Simulation summary

crystal & symmetry & case & theory & remark & result \\
\hline
the reaction RhCl(CO)2* + AlCl2* → Rh(CO)2* + AlCl3* on Al/Rh-terminated RhAl(110) & - & - & RPBE//rev-vdW-DF2 & this method puts whole depositions too far uphill & ΔE_rxn (species adsorbed separately) -0.61 eV \\
pseudomorphic palladium on zinc (0001) & - & 3 monolayers & r²SCAN+rVV10 & - & E_vac − EF 5.39 eV; nearest-neighbour distance between first-layer atoms and substrate Zn atoms 2.62 Å; mean Bader charge per first-layer atom -0.16 e; surface-layer spin moment per atom, magnitude, from Hirshfeld analysis 0.00 μ_B; εd − EF (top layer) -2.17 eV \\
α-cristobalite SiO2(101) with 4.9 single silanols per nm² & - & band of the bend of CH bonded to two C (mixed with the C-C stretch of CH bonded to two C; the 3rd highest in wavenumber of 7 such; one mode per cell) at the reacting site after the step O-H* + SiPh(OMe)3 → O-SiPh(OMe)2* + MeOH, 1.6 nm² cell & r²SCAN+rVV10 & the product may have lower forms & weight of the assigned motion in the band 45 % \\
gas-phase dissociative ionization e⁻ + ZnMe(StBu) → Zn(StBu)⁺ + CH3 + 2 e⁻ & - & - & ωB97M-V//ωB97X-D3(BJ) & not checked against measurements & thermodynamic threshold energy at 0 K 10.64 eV \\
interstitial O at the asymmetric 35.4° grain boundary (1 -4 1)/(-11 -4 5) (Σ27) in bcc Mo & - & site ranked 1 of 87 from the most stable by a learned potential, 0.79 solute atoms per nm² & LAK + Landauer transport & the same calculation in r2SCAN missed its lab check on pure metals' clean boundaries; the solute changed the boundary's structure & excess specific resistance relative to the clean boundary 0.024 fΩ m²; specific resistance 1.02 fΩ m²; mean electron reflectivity seen from the (1 -4 1) grain 54.9 %; mean electron reflectivity seen from the (-11 -4 5) grain 54.1 %; Landauer conductance per unit area 0.5343 ×10¹⁵ S/m² \\
gas-phase dissociative ionization e⁻ + NMe2Pr → (CH3)2NCH2CH2 + CH3⁺ + 2 e⁻ & - & parent molecule: N,N-dimethylpropylamine & r²SCAN-D4//ωB97X-D3(BJ) & - & thermodynamic threshold energy at 0 K 13.53 eV \\
isolated neutral S–Zr atom pair & - & lowest electronic state found, head-on collision, by centre-of-mass energy & scalar-relativistic MP2 & not checked against measurements; less sure, as one determinant describes the pair poorly & distance of closest approach at 100 eV 1.035 Å \\
aqueous [Pd(NH3)(OH)(H2O)2]⁺ ion & - & square planar, singlet & B3LYP-D4/C-PCM with no outer waters & - & Pd–NH3 bond length 2.026 Å; Pd–OH distance 1.961 Å; shortest bond distance between palladium and an aqua ligand 2.106 Å; max. palladium–water bond length r(Pd–Ow) 2.111 Å \\
a-Ta2O5 with an OH site density of 4.7 sites/nm² & - & reaction O-H* + Mo(NtBu)2(NMe2)2 → O-Mo(NtBu)(NHtBu)(NMe2)2* (Mo(NtBu)2(NMe2)2 = bis(tert-butylimido)bis(dimethylamido)molybdenum), 1.27 nm² cell & optB88-vdW//r²SCAN+rVV10 & not checked against measurements; one patch of a glass that a learned potential made; the slab has a lower form & energy change of reaction from isolated reactants to adsorbed products -2.09 eV \\
gaseous Si(O)Me & - & name: methyloxosilicon & binary-encounter-Bethe (BEB) theory on Hartree-Fock orbitals with an ωB97M-V threshold & not checked against measurements & total ionization cross section at an incident electron energy of 70 eV 7.25 Å²; total ionization cross section at an incident electron energy of 100 eV 7.10 Å²; total ionization cross section at an incident electron energy of 200 eV 5.68 Å²; total ionization cross section at an incident electron energy of 500 eV 3.35 Å²; total ionization cross section at an incident electron energy of 1000 eV 2.03 Å² \\
Ga-O bond-breaking step in the aqueous HCl etching of In, Ga, Zn or Sn oxide (e.g. IGZO or ITO, modeled by the Ga(OH)2(H2O)-OZn(OH)(H2O)2 cluster) & - & 3 further explicit waters, etchant at 1 mol/L, its parts already together, a path on which the metal first binds the new group & ωB97M-V/SMD//B3LYP-D4 & this method missed its lab check; includes the metal's uptake of water; the metal may hold too few waters; forms with a further bridge, which can be much lower, were left out & ΔE_elec of the reactant complex vs. separated reactants -133.3 kJ/mol; electronic energy of the Ga–Cl bond-forming first transition state with respect to the separated reactants -108.3 kJ/mol; relative electronic energy of the intermediate with the bond uncleaved and a new ligand other than water at the metal center (separated reactants = 0) -118.6 kJ/mol; Eel(TS2, Ga–O cleavage) − Eel(separated reactants) -86.6 kJ/mol; electronic energy of the post-reactive complex measured from the reactants at infinite separation -97.4 kJ/mol \\
wurtzite-type GaN with Sc substituting 41.7% of the cations in c-axis-oriented columns & - & stress-free, Ga28Sc20N48 cell & HSE06 & not checked against measurements & low-frequency dielectric constant for E ⊥ c, clamped cell 10.53; ε∥(0) for E ∥ c at fixed strain 13.03 \\
a-InGaZnO4 model prepared by cooling at 3 K/ps & - & O atom (bonded to 2 In and 1 Zn; to 2 In and 2 Zn without the defect; 2.47 Å from the defect) at an O vacancy (charge +2; the missing O was bonded to 3 In; nearest metals In at 1.9 Å, In at 2.3 Å, In at 2.3 Å, Ga at 3.0 Å and Ga at 3.5 Å) & r2SCAN & not checked against measurements; a learned potential made the glass; without the cell's charged background, about 0.2 eV higher per unit of positive charge; with the core hole its sign may differ & initial-state oxygen 1s core-electron binding energy minus its mean value in the film without defects 0.11 eV; initial-state O 1s core-level binding energy shift relative to the same atom in the defect-free structure 0.30 eV \\
beta-Si3N4 & P63/m & Al-O pair (Al_Si–O_i), in its lowest form at each charge & r2SCAN & one charge would lose its carrier to a band; not checked against measurements & charge-state transition level (+/0) referenced to the VBM -0.21 eV; pressure coefficient of the (+1/0) transition level relative to the valence band maximum -1 meV/GPa; linear pressure coefficient of E_CBM − ε(+1/0) 15 meV/GPa \\
an isolated pair of neutral Tc and Sb atoms & - & lowest electronic state found & scalar-relativistic r²SCAN & - & ε_HOMO(R = 0.35 Å) -5.43 eV; ε_HOMO(R = 0.4 Å) -4.76 eV; ε_HOMO(R = 0.45 Å) -4.08 eV; ε_HOMO(R = 0.5 Å) -5.39 eV; ε_HOMO(R = 0.6 Å) -3.76 eV; ε_HOMO(R = 0.7 Å) -4.37 eV \\
fcc Ir(100) with an ordered adlayer of one H atom per primitive surface cell & - & primitive surface cell & PBEsol + SOC + Boltzmann transport & the same calculation in r2SCAN missed its lab check; the layer's order was imposed; the layer has no moiré or disorder to scatter from & 1 − p, with p the Fuchs specularity parameter (0 for specular reflection) 0.267; thickness-normalized surface resistivity contribution, Δρ·t per surface, thick film 2.05 μΩ cm nm \\
bare Si(100)-p(2×2) surface with asymmetric dimers & - & recoil ejection of Si from the surface, kick 50° from the outward normal at a random open azimuth to the Si atom, which has 3 Si-Si bonds to the surface and is outermost, 1.18 nm² cell at 0 K, one trajectory after a recoil of 14.27 eV & r²SCAN molecular dynamics & - & potential energy change at 8.31 fs 1.20 eV; potential energy change at 17.1 fs 2.69 eV; potential energy change at 26.47 fs 3.80 eV; potential energy change at 37.39 fs 4.28 eV; potential energy change at 50.84 fs 4.58 eV; potential energy change at 69.37 fs 5.45 eV \\
F-doped amorphous Ga-Zn-O (one F_O, Ga:Zn = 1:1) & - & at an O site originally bonded to Ga at 1.80 Å, Zn at 1.85 Å, Zn at 1.96 Å, Fermi level at the conduction band minimum, against ½F2 and ½O2 & DD-PBE0 & a learned potential made the glass; not checked against measurements; one site in one model; includes a lasting rearrangement of the glass & E_form, charge state +1 0.43 eV \\
WO2F2 & Cmcm & - & optB88-vdW//rev-vdW-DF2 & not checked against measurements; has imaginary modes & ΔfH at 298 K (harmonic) from W(s), O2(g) at 1 bar and F2(g) at 1 bar -2.614 eV per atom \\
amorphous oxide with a metal composition of In:Ga:Zn = 3:1:1 & - & O atom (neighbours In at 2.04 Å (which has 5 O), In at 2.11 Å (5 O), In at 2.15 Å (6 O); 2.53 Å from the defect) at an O vacancy holding two H (charge 0; as two H on metals; the missing O was bonded to 3 In and 1 Ga; nearest metals Ga at 1.8 Å, In at 2.3 Å, In at 2.7 Å, In at 2.7 Å and In at 3.4 Å) & r2SCAN & such values missed their lab check; a learned potential made the glass & ¹⁷O quadrupolar coupling constant C_Q 5.72 MHz; electric-field-gradient (EFG) asymmetry η 0.37 \\
Si-H bond oxidation by H2O2 in aqueous solution (Si cluster model Si(SiH3)2F-H) & - & 3 further explicit waters, etchant at 1 mol/L, multistep oxidation & ωB97M-V/SMD//B3LYP-D4 & this method missed its lab check & ΔE_elec of the reactant complex vs. separated reactants -32.2 kJ/mol; electronic energy of the first saddle point (Si–O bond making with H transfer) relative to the separated-reactant asymptote -7.7 kJ/mol; electronic energy of the intermediate (IM, adduct) relative to the separated-reactant asymptote -8.2 kJ/mol; electronic energy of the second transition state relative to the separated reactants (H-O forms, Si-H breaks and O-O breaks) 57.9 kJ/mol; electronic energy of the post-reactive complex measured from the reactants at infinite separation -478.1 kJ/mol \\
amorphous oxide with a metal composition of In:Ga:Zn = 4:2:3 & - & H atom (neighbours Zn at 1.78 Å (which has 4 O); nearest O at 2.09 and 2.16 Å) with the most spin in its sphere at interstitial H (charge 0; as H on metal; nearest metals Zn at 1.8 Å, Ga at 2.6 Å, Zn at 2.8 Å, In at 2.8 Å and In at 3.1 Å) & r2SCAN & a learned potential made the glass; the structure isn't a minimum in HSE06; this form is never the stable one in HSE06 & ¹H a_iso 996 MHz; smallest-magnitude principal value of the ¹H hyperfine tensor 992 MHz; intermediate-magnitude principal value of the ¹H hyperfine tensor 996 MHz; ¹H hyperfine interaction along the principal axis of strongest coupling 998 MHz \\
an isolated pair of neutral Cs atoms & - & lowest electronic state found, classical scattering by the repulsive part of the potential, by centre-of-mass energy & scalar-relativistic CCSD(T) & not checked against measurements & σm at 100 eV 7.32 Å²; σm at 300 eV 4.29 Å² \\
the gas-phase reaction [Mg(NCO)2]2 → 2 Mg(NCO)2 & - & - & CCSD(T)//PBE0-D3(BJ) & not checked against measurements & Δ_dissH(298 K) 211.3 kJ/mol \\
interstitial O in amorphous In-Ga-Zn oxide (In:Ga:Zn = 2:3:1) & - & at a site where it rests at charge 0 as a peroxide ion, with O bonded to Ga at 2.11 Å, In at 2.20 Å, In at 2.54 Å, and O bonded to Ga at 2.16 Å, In at 2.17 Å, In at 2.48 Å, Fermi level at the conduction band minimum, against ½O2 & DD-PBE0 & a learned potential made the glass; not checked against measurements, and a related check on crystals missed; one site in one model; includes a lasting rearrangement of the glass & E_form, charge state -2 -2.44 eV \\
the gas-phase dissociative electron attachment e⁻ + CH2FCN → CHFCN⁻ + H & - & parent molecule: fluoroacetonitrile & ωB97M-V//ωB97X-D3(BJ) & not checked against measurements & thermodynamic threshold energy at 0 K 2.31 eV \\
NiAs-type BiPt & P63/mmc & r2SCAN structure & HSE06 & - & ρ₀λ product along a (constant mean free path approximation) 8.88 ×10⁻¹⁶ Ω m²; product of bulk resistivity and electron mean free path for current along c, with constant mean free path 12.8 ×10⁻¹⁶ Ω m²; constant-mean-free-path ρλ (harmonic mean over the three principal axes) 9.88 ×10⁻¹⁶ Ω m² \\
SiI3 on Co/Si-terminated CoSi(100) & - & - & rev-vdW-DF2 & this method missed its lab check; some starts fell apart, so it may be short-lived & formation energy (gas-phase references: HI, SiH4, H2) -4.68 eV \\
GeH4/Ge(100)-p(2×2), clean surface with buckled dimers & - & coverage 0.78 per nm², intact & HSE06-D3//r²SCAN+rVV10 & the same calculation in r2SCAN+rVV10 missed its lab check; at best metastable, as a reacted form is lower in r2SCAN+rVV10 & E_ads (negative for stable adsorption) -0.50 eV \\
reaction Ru(C6H6)(tmm)* + O* → Ru(C6H6)* + CH2C(CH2)CH2O* on Ru(0001) & - & tmm: trimethylenemethane & RPBE//rev-vdW-DF2 & only an estimate, as no saddle converged & ETS − EIS, with the reactants adsorbed separately as the initial state 0.41 eV \\
clean anatase TiO2(101) surface & - & Cl atom (bonded to Ti of the surface; one of 2 alike) of the adsorbed product of the step HfCl3* → HfCl2* + Cl* (earlier: HfCl4 dissociates at its bond to Cl), coverage 0.86 per nm² & r²SCAN+rVV10 & the product may have lower forms & chlorine–titanium bond distance to the surface 2.22 Å; vertical position with respect to the top non-H surface atom prior to adsorption 1.6 Å \\
wurtzite GaN & P63mc & Co atom occupying a Ga lattice site, in its lowest form at each charge & HSE06 & not checked against measurements & lowest principal value of the defect elastic dipole, q = -1, Fermi energy at the valence-band maximum (expansion positive) 1.7 eV; intermediate principal value of the elastic dipole tensor (positive = expansive) for charge state -1, Fermi level at the VBM 1.7 eV; P1 in the -1 charge state for EF = Ev (elastic dipole principal values ordered P1 ≥ P2 ≥ P3, positive for dilatation of the crystal) 3.9 eV \\